We ran rev-vdW-DF2 on the step in which adsorbed NH$_{3}$ and adsorbed O react to give adsorbed NH$_{2}$ and adsorbed OH on Rh(211) and found that its N-H distance in the transition state (breaking bond) is 2.42 Å, its H-O distance in the transition state (forming bond) is 0.99 Å, its magnitude of the transition state's imaginary frequency (rigid slab) is 188 cm-1, its net Bader charge on the adsorbate in the transition state is -0.70 e and its zero-point correction to the forward barrier is -0.08 eV.
When an N atom (bonded to 2 C and Mo; N-C 1.45 to 1.46 Å, N-Mo 2.00 Å) of intact adsorbed Mo(NMe2)4 on (2×2)-O/Ru(0001) (0.25 ML, hcp hollow) (coverage 0.99 per nm²) is calculated with r2SCAN on r2SCAN+rVV10 geometries (remark: partly dissociated, with a bond stretched by over 18%), the Bader charge of N (ground state) is -1.11 e, the Bader charge of N (with the core hole, counting its charge) is -1.13 e and the adsorbate's gain of Bader electrons with the core hole (which overstates the charge transfer) is 0.88.
We ran rev-vdW-DF2 on the reaction AlH(EtCp)* → AlH* + (EtCp)* on Al/Ir-terminated IrAl(110) (remark: this method missed its lab check) and found that its activation barrier from the adsorbed reactant is 0.41 eV.
We ran r²SCAN on C on Si's site next to interstitial H in diamond cubic Si in Fd-3m (in its lowest form at each charge) and found that its lowest principal value of the elastic dipole (positive if it expands the crystal) (charge +1, Fermi level at the valence band top) is -9.7 eV, its middle principal value of the elastic dipole (positive if it expands the crystal) (charge +1, Fermi level at the valence band top) is -9.7 eV and its highest principal value of the elastic dipole (positive if it expands the crystal) (charge +1, Fermi level at the valence band top) is 1.4 eV.